monoclinic In1 La8 Mg2 (space group C2/m), (001) face, d_slab = 15.2 Å / r²SCAN+SOC / calculated electronic band gap 0.00 eV
Mn (space group Pm-3n), (111) surface, 6.6 Å film / DFT (PBEsol) (remark: doubtful) / vacuum work function 3.82 eV; vs experiment: Mn (I-43m): work function = 3.89 eV
orthorhombic Al3 Ir1 (space group Pnma), (100) face, d_slab = 10.6 Å / r2SCAN meta-GGA (remark: doubtful) / DOS near EF (about ±0.2 eV) 0.161 states/eV per atom
hexagonal Al1 Ba1 Ga3 O7 (space group P63) / DFT (PBEsol) / conduction-band effective mass 0.33 m₀
orthorhombic Co1 Cr1 P2 (space group Pmc21), (110) face, d_slab = 8.2 Å / DFT (PBEsol) / surface energy σ 1.88 J m-2
tetragonal Al1 As1 B2 P2 (space group I-4m2), (100) face, d_slab = 3.4 Å / r2SCAN meta-GGA / calculated Eg (direct) 1.707 eV
trigonal Al2 Cu3 Pd4 (space group P-3m1), (10-11) face, d_slab = 9.9 Å / DFT (PBEsol) / vacuum work function 4.60 eV
trigonal Al1 B1 In1 P3 (space group P3m1) / DFT (PBEsol) / ΔEf -0.07 eV per atom
cubic Ge2 Ir1 (space group Fm-3m) / BLYP / DOS near EF (about ±0.4 eV) 0.436 states/eV per atom
tetragonal Al5 Co2 Ti1 (space group I4/mmm), neutral V(Al) center (13-fold site), supercell size: 32 atoms / vdW-DF2 / DOS near EF (about ±0.4 eV) 0.593 states/eV per atom
tetragonal Ag2 Ca1 Zn2 (space group I4/mmm), (100) face, d_slab = 8.2 Å / HSE06 hybrid DFT / calculated electronic band gap 0.00 eV
monoclinic Al2 N1 P1 (space group Cm), (010) face, d_slab = 3.5 Å / HISS / CBM depth below vacuum 2.79 eV
trigonal Ag5 Ge2 O6 (space group P-31m), neutral Ge(Ag) center (10-fold site), pure-element reservoirs, 39-atom supercell / SG4 (remark: doubtful: it includes the strain energy of another functional's geometry) / E_f -0.71 eV
tetragonal In4 Sb1 Te3 (space group I4/mmm), (100) face, d_slab = 6.1 Å / r2SCAN meta-GGA / vacuum work function 4.54 eV
tetragonal Al2 Ti1 (space group I4/mmm), neutral Ti(Al) center, supercell size: 27 atoms / mBEEF / DOS near EF (about ±0.4 eV) 0.579 states/eV per atom
triclinic Al1 Ga6 In1 Se4 Te4 (space group P1) / DFT-LDA (remark: doubtful: it includes the strain energy of another functional's geometry) / alloy formation enthalpy from the Cm parent compounds InGa3Te2Se2 and AlGa3Te2Se2 0.053 meV per atom
tetragonal Al1 Fe1 Ge1 (space group P4/nmm), (001) face, d_slab = 10.9 Å / r2SCAN meta-GGA / calculated electronic band gap 0.00 eV
monoclinic Fe1 Sb5 Zr10 (space group C2), neutral V(Sb) center (next to 2 Fe and 8 Zr), pure-element reservoirs, 32-atom supercell / DFT (PBEsol) / E_f 3.91 eV
orthorhombic Ga1 Y1 Zr2 (space group Cmcm) / PET-OMAD-S (machine-learned potential) (remark: without LO-TO splitting) / ω_max(Γ) 191 cm⁻¹
orthorhombic Ba1 In5 Ir2 (space group Immm), (100) face, d_slab = 8.7 Å / r2SCAN meta-GGA / vacuum work function 4.00 eV
tetragonal Hf3 Se1 (space group I-4), (110) face, d_slab = 15.3 Å / DFT (PBEsol) / vacuum work function 3.38 eV
tetragonal Co1 Ru4 Ta2 Ti3 (space group P4mm), (110) face, d_slab = 8.6 Å / DFT-LDA (remark: doubtful: it includes the strain energy of another functional's geometry) / surface energy σ 2.77 J m-2
tetragonal Al2 Co3 Nb1 (space group P4/mmm), Ge(Al) center, 1 of 8 replaced / r2SCAN meta-GGA / ΔE_sub 0.67 eV
hexagonal Au1 Hf1 In1 (space group P-6m2), Mg(In) center, 1 of 12 replaced / TM (remark: doubtful: the cells may differ in a second way, such as a distortion that only some of them made, so their differences needn't come from the stated change) / DOS near EF (about ±0.4 eV) 0.502 states/eV per atom
orthorhombic Ag2 Ge1 S2 Se1 (space group Cmc21), (100) face, d_slab = 17.7 Å / HSE12s / CBM depth below vacuum 4.26 eV
rhombohedral N1 Zr3 (space group R-3c), neutral B(i) center, supercell size: 32 atoms / r²SCAN+rVV10 / DOS near EF (about ±0.4 eV) 0.693 states/eV per atom
TiNb, (110) film, about 10 Å thick, with Ta for the outermost Nb / rev-vdW-DF2 / DOS near EF (about ±0.2 eV) 1.739 states/eV per atom
trigonal O6 Ru2 Sr1 (space group P-31m), Mn(Ru) center, 1 of 6 replaced / DFT (PBEsol) (remark: doubtful: the moment doesn't fit the electron count, so bands are partly filled on this k-mesh) / total magnetic moment per cell 0.557 Bohr magnetons / maximum site-projected spin moment 2.166 Bohr magnetons
orthorhombic Al4 As3 In1 P2 (space group Imm2) / r2SCAN meta-GGA / ΔEf -0.61 eV per atom
orthorhombic Cl4 Cu2 K1 Li1 (space group I222), (001) face, d_slab = 12.0 Å / DFT (PBEsol) / surface energy σ 0.10 J m-2
rhombohedral Al3 Co1 Cu1 (space group R3m), neutral V(Co) center, pure-element reservoirs, 35-atom supercell / HSE06 hybrid DFT (remark: doubtful: it includes the strain energy of another functional's geometry) / E_f 1.83 eV
tetragonal P1 Pt5 Ti1 (space group P4/mmm), Cl(P) center, 1 of 4 replaced / HSE06 hybrid DFT / ΔE_sub 4.43 eV